With DFT-HSE06, we obtain for Sc2Ru12P7 (space group P-6) (r2SCAN structure) an average Fermi velocity of 3.26 ×10⁵ m/s. With transition-state theory on r²SCAN+rVV10, we obtain for the reaction Mo(CO)6 → Mo(CO)5* + CO at a full inhibitor layer of acetic acid (bound by AcOH + OH* → C2H3O2* + H2O; 3.4 per nm²) on a-SiO2 with an OH site density of 4.1 sites/nm² (surface cell area 1.45 nm², p = 10 Pa) (remark: not checked against measurements; one patch of a glass that a learned potential made; the slab has a lower form; with estimated vibrations) a log10 of the frequency factor for reaction of the adsorbed molecule in s⁻¹ at 250 °C of 12.5 and a log10(k/s⁻¹) from the adsorbed state at 250 °C of -1.4. Calculations on a Ga atom (neighbours O at 1.82, 1.82, 1.85 and 1.90 Å; nearest metal Zn at 3.25 Å; 3.27 Å from the defect) at interstitial H (charge +1; as a hydroxyl; nearest metals Ga at 2.5 Å, Ga at 2.7 Å, In at 2.8 Å, Ga at 3.3 Å and Ga at 3.9 Å) in low-density amorphous structure of InGaZnO4 at 4.75 grams per cubic centimetre with LAK on r²SCAN geometries (remark: such values missed their lab check; a learned potential made the glass; includes a lasting rearrangement of the glass) yield a C_Q(⁷¹Ga) of 13.2 MHz and a quadrupolar asymmetry of 0.65. Calculations on a vacancy of Hf next to a vacancy of O in HfO2 (space group Pca21) (charge -1, spin 1/2, on the O site with 3 Hf at a mean 2.10 Å, about C1 symmetry, nucleus: Hf with 8 O at 2.05 to 2.71 Å, 2.71 Å from the atom with the most spin) with DD-PBE0 on HSE06 geometries (remark: this charge is never the stable one; the electron may be partly the host's own) yield a net spin within the atom's Voronoi cell of -0.008 electrons. Calculations on wurtzite AlN with 4.17% Ca and 4.17% Hf on the cation sublattice (σ = 0, single SQS configuration, Al44Ca2Hf2N48) with r²SCAN+rVV10 (remark: this method missed its lab check) yield an electronic dielectric constant in the basal plane of 4.39 and a high-frequency dielectric constant parallel to the c axis of 4.60. With r²SCAN on r²SCAN+rVV10 geometries, we obtain for a Si atom (in SiH2; bonded to 2 H, and to 4 Mo of the surface) of the adsorbed product of the step SiH3* → SiH2* + H* (earlier: SiH4 dissociates at its bond to H) on bare (110)-oriented molybdenum surface (surface coverage 0.89 nm⁻²) (remark: the product may have lower forms) an initial-state Bader charge of Si (no core hole) of 0.72 e, a q_Bader(Si) with the core hole (hole charge included) of -0.10 e and a Bader electrons gained by the adsorbate upon core-hole creation (overestimates the charge transfer) of 1.20. Calculations on atomic hydrogen adsorbed on the Rh(111) surface at a cyclopentadienyl precoverage of 2.5 nm⁻² (periodic surface cell of 1.57 square nanometres) with rev-vdW-DF2 yield an adsorbate net charge from Bader charge analysis of -0.19 e, an adsorption-induced work function change of 0.01 eV and a harmonic ν_max of the adsorbate of 1111 cm-1. Calculations on an O vacancy near the interface of amorphous SiO2 on amorphous InGaZnO4 (1.2 Å into the amorphous InGaZnO4 from interface 2, at a site bonded to 3 In, Fermi level at the VBM of amorphous InGaZnO4, against O2 molecules) with DFT-HSE06 (remark: one site in one model; not checked against measurements) yield a defect formation energy in charge state +1 of 1.50 eV and a defect formation energy in charge state 0 of 3.28 eV. Calculations on the reaction AlMe2(OiPr) → AlMe(OiPr)* + Me* (AlMe2(OiPr) = isopropoxodimethylaluminium) on Cu (111), bare (surface cell area 0.88 nm², p = 10 Pa) with transition-state theory on optB88-vdW//r²SCAN+rVV10 (remark: r2SCAN+rVV10 missed its lab check on sticking probabilities) yield a log10(k/s⁻¹) from the adsorbed state at 250 °C of 7.8. With HSE06-D3(BJ)//r²SCAN+rVV10, we obtain for the reaction GeH4(g) + H* → GeH3* + H2(g) (exchange with a surface group; the molecule's Ge atom gives one of its own H atoms to the leaving group, and takes the surface's) at a surface Si atom that is rebonded to a step on hydrogen-terminated Si(001)-2×1 surface with SB steps in the rebonded configuration (4.73 nm² simulation cell) (remark: not checked against measurements) a reactant adsorption energy (negative if bound) of -0.29 eV, a ΔE_rxn from the separated reactants to the separated products of -0.40 eV, a ΔE_rxn from the separated reactants to the adsorbed products, prior to desorption of -0.40 eV and a desorption energy of the gaseous product of 0.00 eV. With DFT-r2SCAN, we obtain for the N_O defect in a-In-Ga-Zn-O with a cation ratio of In:Ga:Zn = 1:4:1 (relative to half a molecule each of N2 and O2, electron chemical potential at the CBM, O site originally bonded to Ga at 1.81, 1.93 and 1.94 Å) (remark: a learned potential made the glass; not checked against measurements, and a related check on crystals missed; one site in one model; includes a lasting rearrangement of the glass) a formation energy in charge state -1 of 3.30 eV. Calculations on substitutional gallium on the silicon site in beta-Si3N4 (charge 0, spin 1/2, about Cs symmetry, nucleus: Si with 4 N at 1.68 to 1.76 Å, 3.48 Å from the atom with the most spin, mean of 2 alike) with r²SCAN on HSE06 geometries yield a net spin within the atom's Voronoi cell of 0.000 electrons. Calculations on CaPdIn2 (space group Cmcm) (structure optimized with r2SCAN, axes chosen so that b > c > a) with DFT-PBEsol yield a specific Sharvin conductance, (001) plane of 0.567 ×10¹⁵ S/m², a specific Sharvin conductance, (100) plane of 0.483 ×10¹⁵ S/m², a specific Sharvin conductance, (010) plane of 0.398 ×10¹⁵ S/m², a specific Sharvin conductance, (110) plane of 0.477 ×10¹⁵ S/m², a specific Sharvin conductance, (101) plane of 0.505 ×10¹⁵ S/m² and a specific Sharvin conductance, (011) plane of 0.530 ×10¹⁵ S/m². With DFT-r2SCAN, we obtain for a Ga atom (bonded to 4 O at 1.81 to 1.92 Å) (the higher in coupling of 2 such) in amorphous In-Ga-Zn-O (In:Ga:Zn = 1:3:6) (non-defective cell, melt-quench realization 4) (remark: such values missed their lab check; a learned potential made the glass; the sign means little, as η is near 1) a C_Q(⁷¹Ga) of 18.7 MHz and a quadrupolar asymmetry of 0.92. With RPBE, we obtain for substitutional chromium on the nickel site in MnP-type NiSi (remark: not checked against measurements) a V_rel of 3.1 Å3, an on-site magnetic moment of the solute of 0.8 Bohr magnetons, a change in total magnetic moment due to the defect of 0.8 Bohr magnetons, a slope of the defect formation energy versus biaxial strain in the (001) plane (tensile positive) of 36 meV/% and a formation energy change per unit tensile strain under [100] uniaxial stress of -34 meV/%. Calculations on gaseous AlMe(OSiH3) (name: methyl(siloxo)aluminium) with ωB97M-V//ωB97X-D3(BJ) yield an aluminum 3s content of the orbital containing the added electron in the relaxed negative ion of 38 %, an aluminum 3p content of the orbital containing the added electron in the relaxed negative ion of 33 %, a carbon 2p content of the orbital containing the added electron in the relaxed negative ion of 12 %, a fraction of the relaxed anion's excess-electron orbital outside the occupied free-atom shells of 6 % and a r.m.s. radius of the attached electron's orbital in the geometry-optimised anion of 2.1 Å.